monoclinic KAs₂ in C2/m
functional: r2SCAN+rVV10
shear modulus μ: 14.2 GPa
Young's modulus: 36.2 GPa
Poisson's ratio: 0.28
mass per unit volume: 3.68 g/cm^3
bulk modulus: 25.5 GPa
A^U: 1.9

tetragonal MgTaPd₁₄ in P4/mmm
functional: DFT (r2SCAN)
Ta 5d projected DOS at the Fermi level (states/eV per Ta atom): 0.42
Pd 4d projected DOS at the Fermi level (states/eV per Pd atom): 0.78

tetragonal SrLaBi in I4/mmm
functional: r2SCAN+rVV10
colour parameter L*: 67
color coordinate a*: 0.00
CIELAB b*: -5
CIELAB chroma: 5

Na2Cd(SeO4)2·2H2O in P21/c
functional: DFT (r2SCAN)
Vzz at the Na nucleus: -0.92 ×10²¹ V/m²
sodium electric field gradient (EFG) asymmetry parameter: 0.46
magnitude of CQ(Na): 2.31 MHz
Na NQR frequency ν_NQR (highest line): 1.19 MHz
Vzz at the Cd nucleus: 4.21 ×10²¹ V/m²
cadmium electric field gradient (EFG) asymmetry parameter: 0.77

hexagonal La₇Ge₃ in P6₃mc
functional: DFT (r2SCAN)
La 5d projected DOS at the Fermi level (states/eV per La atom): 0.50
La 4f projected DOS at the Fermi level (states/eV per La atom): 0.043
Ge 4s projected DOS at the Fermi level (states/eV per Ge atom): 0.007
Ge 4p projected DOS at the Fermi level (states/eV per Ge atom): 0.083

orthorhombic Ba₂Pt₂Zn in Immm
functional: DFT (r2SCAN)
density of states at the Fermi level: 0.59 per eV per atom

rhombohedral TlCd₂PaO₆ in R3
functional: r2SCAN shifted to the HSE06 gap
static refractive index n(0): 2.13
high-frequency relative permittivity: 4.56
589 nm refractive index: 2.20
long-wavelength birefringence: 0.035
birefringence value (Δn) at λ = 589 nm: 0.038
Vd: 22

orthorhombic CeRhH in Cmc2₁
functional: DFT (r2SCAN)
mean Ce Bader volume: 20.6 Å^3
mean Rh Bader volume: 22.6 Å^3
mean H Bader volume: 7.7 Å^3